Simulation summary

| Crystal | Symmetry | System | Functional | Remark | Result |
|---|---|---|---|---|---|
| Ru6NiCu2Al5 | P4mm | Fe substituting for Ru (site 3 of 6), 16.7% Fe | MGGAC | - | spin polarisation near the Fermi level -26.69 %; largest spin moment on one atom 2.430 μB |
| Fe3CoNi | P4mm | (110) facet, film 3.5 angstroms in thickness | DFT (PBEsol) | doubtful | spin polarisation near the Fermi level -69.12 % |
| KLaFe2O6 | P4/mmm | - | DFT (r2SCAN) | doubtful | spin polarisation near the Fermi level 11.31 % |
| FeCo5Ni2 | I4/mmm | (100) facet, film 3.5 angstroms in thickness | r2SCAN+rVV10 | doubtful | spin polarisation near the Fermi level -56.28 % |
| IrCo2Ga | F-43m | (110) facet, film 4.1 angstroms in thickness | r2SCAN+rVV10 | doubtful | spin polarisation near the Fermi level -29.70 % |
| Heusler VCo2Ga | - | - | OFR2 | doubtful: the average over energy may be far from the value at the Fermi level itself, and can even change the other way | spin polarisation near the Fermi level 81.29 % |
| ErPdAsP | P4/nmm | (100) surface, 3.9 Å film | DFT (PBEsol) | - | spin polarisation near the Fermi level -80.72 %; largest spin moment on one atom 2.493 μB |
| Pt6Ni5Si | C2/m | Ag substituting for Ni (site 3 of 3), 1 in 15 | DFT (r2SCAN) | - | spin polarisation near the Fermi level -54.78 %; largest spin moment on one atom 1.054 μB |